DFT results

monoclinic N6 P2 Si1 Zr1 (space group C2/c) by DD-r²SCANH with spin-orbit coupling → difference between the lowest direct and fundamental band gaps (E_dir − Eg) in DD-r2SCANH 0.00 eV
rhombohedral B3 Bi1 O6 (space group R3) by DD-r²SCANH with spin-orbit coupling → difference between the lowest direct and fundamental band gaps (E_dir − Eg) in DD-r2SCANH 0.25 eV
orthorhombic Al1 F4 Na1 (space group Cmcm) by DD-r²SCANH → difference between the lowest direct and fundamental band gaps (E_dir − Eg) in DD-r2SCANH 0.00 eV
trigonal F1 Lu1 O2 Sr1 (space group P3̄m1) by DD-r²SCANH with spin-orbit coupling → difference between the lowest direct and fundamental band gaps (E_dir − Eg) in DD-r2SCANH 0.05 eV
Y3Mg2N4Cl (space group R-3m) by DD-r²SCANH with spin-orbit coupling → difference between the lowest direct and fundamental band gaps (E_dir − Eg) in DD-r2SCANH 0.45 eV
NaInS2 (space group R-3m) by DD-r²SCANH with spin-orbit coupling → difference between the lowest direct and fundamental band gaps (E_dir − Eg) in DD-r2SCANH 0.23 eV
tetragonal Lu2 O6 Te1 (space group P4₂/mnm) by DD-r²SCANH with spin-orbit coupling → difference between the lowest direct and fundamental band gaps (E_dir − Eg) in DD-r2SCANH 0.00 eV
tetragonal La1 O4 P1 (space group I4₁/amd) by DD-r²SCANH with spin-orbit coupling → difference between the lowest direct and fundamental band gaps (E_dir − Eg) in DD-r2SCANH 0.04 eV